Calculated properties

isolated slab with 8 metal-atom layers built from bulk ferroelectric Pca21 ZrO2 in the (011) orientation, polar c axis, -3% in-plane biaxial strain, unpassivated / r²SCAN+rVV10 (remark: this method missed its lab check; it may have no barrier to the lower form; only metastable) / bulk-referenced out-of-plane strain between cation planes 7 and 8 (labeled from the face with positive bound polarization charge) -13.4 %